Simulation summary

Formula, Symmetry, System, Functional, Result
orthorhombic NiSi, Pnma, "freestanding (001) thin film (t = 0.84 nm), 12 atomic layers, both faces Si-terminated and cut 0.59 Å above the next Ni layer, with 5.9 N atoms/nm² adsorbed in an ordered layer on the top face", r²SCAN, adsorption height of N relative to the highest film atom 0.58 angstrom; closest contact distance from adsorbed nitrogen to any silicon atom 1.77 angstrom; closest contact distance from adsorbed nitrogen to any nickel atom 2.09 angstrom
cubic NiAl, Pm-3m, "freestanding (111) thin film (t = 0.74 nm), 9 atomic layers, both faces Al-terminated, with 7.1 N atoms/nm² adsorbed in an ordered layer on the top face", r²SCAN, adsorption height of N relative to the highest film atom 0.20 angstrom; closest contact distance from adsorbed nitrogen to any nickel atom 1.90 angstrom; closest contact distance from adsorbed nitrogen to any aluminum atom 2.01 angstrom